DFT results

1. TiGe3 (titanium germanide) (C2/c): r²SCAN magnetic moment 0.00 μB per atom
2. CuBO2 (I-4): r²SCAN magnetic moment 0.00 μB per atom
3. Mo-Mn-Co compound MoMnCo2 (Fm-3m): r²SCAN magnetic moment 1.69 μB per atom
4. Fe2Ga2VO8 (iron gallium vanadium oxide) (P21/m): r2SCAN+U magnetic moment 0.00 μB per atom
5. Ni2InGaO5 (nickel indium gallium oxide) (Cmcm): r2SCAN+U magnetic moment 0.00 μB per atom
6. CuAlSnGeAs4 (I-4): r²SCAN magnetic moment 0.00 μB per atom
7. AlMo5O9 (aluminum molybdenum oxide) (P2/c): r2SCAN+U magnetic moment 0.00 μB per atom
8. LiBe2AlO4 (lithium beryllium aluminum oxide) (P3m1): r²SCAN magnetic moment 0.00 μB per atom
9. YIn2N3 (yttrium indium nitride) (Pmn21): r²SCAN magnetic moment 0.00 μB per atom
10. Ba-La-Co-Ga compound BaLaCoGa6 (F-43m): r²SCAN magnetic moment 0.14 μB per atom
11. In2IrO5 (indium iridium oxide) (P-1): r²SCAN magnetic moment 0.00 μB per atom
12. MnSiO3 (C2/c): r2SCAN+U magnetic moment 0.00 μB per atom
13. Ba3GaTiN4 (barium gallium titanium nitride) (P-1): r²SCAN magnetic moment 0.00 μB per atom
14. La3NbS5 (R-3): r2SCAN+rVV10 magnetic moment 0.00 μB per atom
15. AlSi2Bi (I4/mmm): r2SCAN+rVV10 magnetic moment 0.00 μB per atom
16. Ca-Ti-Cu compound Ca3Ti3Cu4 (Cmmm): r²SCAN magnetic moment 0.00 μB per atom
17. Bi2MnHfS6 (bismuth manganese hafnium sulfide) (C2/m): r2SCAN+rVV10 magnetic moment 0.00 μB per atom
18. Tl2TiO5 (thallium titanium oxide) (Pnma): r2SCAN+U+rVV10 magnetic moment 0.00 μB per atom
19. Ac4Ni4Hf3Sn4F8 (P3m1): HSE06 magnetic moment 0.00 μB per atom
20. Ge3Ir2Te3 (R-3): r2SCAN+rVV10 magnetic moment 0.00 μB per atom
21. Ni7S16 (nickel sulfide) (R-3): r²SCAN (remark: the magnetic order is undecided) magnetic moment 0.09 μB per atom
22. MoGe3P5 (P-3): r2SCAN+rVV10 magnetic moment 0.00 μB per atom
23. Mo2Mn3Si (molybdenum manganese silicide) (P63/mmc): r2SCAN+rVV10 magnetic moment 0.00 μB per atom
24. Cu2Mn3Se4 (copper manganese selenide) (P-43m): r²SCAN magnetic moment 0.00 μB per atom